DFT results

Within DD-PBE0, hydrogen interstitial (H_i) in a-InGaZnO4 quenched at a rate of 3 K/ps (averaged over sites) (remark: a learned potential made the glass; not checked against measurements; some of its traps are shallow in r2SCAN, and may ionise in a larger cell) is found to have a transition level below conduction band (+1/-1) of -0.39 eV and a transition level below conduction band (+1/-1, after any downhill hop at each charge) of -0.38 eV.